* (001) facet of SnF4, top Sn atom (originally bonded to 6 F) carrying 1 I (the surface has 1 F fewer), surface unit cell of 1.65 nm²: r2SCAN+rVV10 Bader net atomic charge (NAC) of Sn 2.47 e, outward relaxation of the Sn atom 0.13 Å, shortest tin–surface bond length 2.06 Å, N_b(Sn–surface), remaining 4
* fluorinated (110) surface of rutile SnO2 bearing 9.3 F atoms per nm², top Sn atom (originally bonded to 5 O and 1 F) carrying 1 HCOO (the surface has 1 F fewer), surface unit cell of 1.29 nm²: r2SCAN+rVV10 (remark: a state may be metastable; sensitive to the slab's thickness) Bader net atomic charge (NAC) of Sn 2.58 e, total net charge on the ligands (Bader) -0.59 e, outward relaxation of the Sn atom 0.16 Å, shortest tin–surface bond length 2.11 Å, N_b(Sn–surface), remaining 5